Q: What does PBE+U give for MnErKO₄ [P4/nmm, no. 129]?
A: The lattice constant a is 3.784 Å and the lattice constant c is 12.78 Å.

Task: estimate the PBE result for AlInO₃ [R32, no. 155].
Answer: lattice constant a 5.240 Å, lattice constant c 13.76 Å, density 5.777 g/cm³ and mean distance to the nearest neighbour 1.991 Å